First-principles data

The reaction Ru(EtCp)* + H2 → RuH(EtCp)* + H* (with that H on an atom that held the fragment) on O-bound (ethylcyclopentadienyl)ruthenium fragment from the reaction of (EtCp)2Ru with surface O-H (byproduct EtCpH) on amorphous Al2O3 having 7.2 OH per nm² (1.11 nm² of surface per supercell) was studied in ωB97M-V//r2SCAN+rVV10 (remark: not checked against measurements; one patch of a glass that a learned potential made; the slab has a lower form), where its apparent activation energy relative to the separated reactants equals 0.82 eV and its reaction energy with the products still adsorbed, referenced to the separated reactants equals 0.05 eV.

Within optB88-vdW//r2SCAN+rVV10, the reaction Ru(tmm)(CO)3 → Ru(tmm)(CO)2* + CO* (Ru(tmm)(CO)3 = tricarbonyl(trimethylenemethane)ruthenium) at a full inhibitor layer of methanesulfonic acid (bound by MeSO3H → CH3SO3* + ½ H2; 5.7 per nm²), less one molecule per cell, on bare ruthenium(0001) (1.57 nm² of surface per supercell) (remark: not checked against measurements; a structure isn't fully relaxed; a surface atom is drawn up, over an unknown barrier; from a constrained structure, not a true saddle; the inhibitors move aside, over an unknown barrier) is found to have an apparent activation energy relative to the separated reactants of 2.91 eV, an activation energy from the adsorbed state of 3.70 eV and a change in transition-state energy on inhibition, inhibited minus uninhibited, most favourable site on each surface of 6.06 eV.